First-principles data

Formula; Symmetry; Method; Result
Rb₂MnSnBr₆; Fm3̄m; r²SCAN+U+rVV10; "E above hull 49 meV atom⁻¹; volumetric mass density 4.02 g/cm^3; spin-orbit-corrected formation energy per atom -1.405 eV/atom"
Fe4Ni15Sb; P4/mmm; r2SCAN; Fermi-level DOS including spin-orbit effects 0.58 per eV per atom
SrPdPtO₆; P312; r2SCAN; mean atomic volume 14.0 Å3/atom
Sc₂PdGe₃; Cm; r2SCAN; "C44 43.1 GPa; C55 40.1 GPa; C66 19.2 GPa; C15 -10.6 GPa; C25 3.6 GPa; C35 -15.3 GPa"
LiMnInI4; P21/m; r²SCAN+U+rVV10; unsigned on-site spin magnetic moment (Mn, w/ SOC) 4.50 μ_B
CePuCl₆; P6̄; r²SCAN+U; "mean net atomic charge of Ce from Bader analysis 2.12 e; mean net atomic charge of Pu from Bader analysis 2.10 e; mean net atomic charge of Cl from Bader analysis -0.70 e"
ThSe; Pm3̄m; r2SCAN; Fermi-level DOS including spin-orbit effects 0.40 per eV per atom
EuYbInS₄; Pnma; r²SCAN+rVV10; "absolute value of eQV_zz/h at the indium nucleus 106 MHz; highest-frequency In NQR line 17.3 MHz"